First-principles data

According to DFT (r2SCAN), Sc6Ru5Co (Immm) has a density of states within about 0.4 eV of the Fermi energy of 0.778 states/eV per atom.

At the v2-sregTM level, ZrNb₅N₆ (P-6m2, hexagonal) shows a density of states within about 0.4 eV of the Fermi energy of 0.248 states/eV per atom.

At the vdW-DF2 level, neutral Al_Ni (site 1 of 3) in Ru₂CoNi₃Al₆ (P3m1, trigonal) (36-atom cell) shows a density of states within about 0.4 eV of the Fermi energy of 0.400 states/eV per atom.

According to SG4, RuIr3 (P4/mmm) has a density of states within about 0.4 eV of the Fermi energy of 0.904 states/eV per atom.

According to hybrid DFT (HSE06), a neutral Ni vacancy (site 2 of 4) in PdNi3N (Cm) (30-atom cell) (remark: doubtful: the average over energy may be far from the value at the Fermi level itself, and can even change the other way) has a density of states within about 0.4 eV of the Fermi energy of 0.391 states/eV per atom.

At the OFR2 level, Ru_Au in fcc Au (1 in 27) shows a density of states within about 0.4 eV of the Fermi energy of 0.443 states/eV per atom.

According to DFT (PBEsol), Ca2Ni3ZnSi4 (C222) has a density of states within about 0.4 eV of the Fermi energy of 0.441 states/eV per atom.

According to HISS, neutral Hᵢ in La₅CSe₄ (I4, tetragonal) (40-atom cell) has a density of states within about 0.4 eV of the Fermi energy of 0.371 states/eV per atom.

According to DFT (LDA), neutral V_Hf in a sheet of Hf₂TaSe₆ (27-atom cell) (remark: doubtful) has a density of states within about 0.4 eV of the Fermi energy of 0.321 states/eV per atom.

According to DFT (PBEsol), Ta_Zr in YZr₂Zn₉ (C2/m, monoclinic) (1 in 6) has a density of states within about 0.4 eV of the Fermi energy of 0.646 states/eV per atom.

At the DFT (LDA) level, Nb₈RuAl₃C₄ (Imm2, orthorhombic) shows a density of states within about 0.4 eV of the Fermi energy of 0.425 states/eV per atom.

According to vdW-DF, Zn_Si (4-fold site) in La₂Pt₄InSi₃ (C222, orthorhombic) (1 in 9) has a density of states within about 0.4 eV of the Fermi energy of 0.540 states/eV per atom.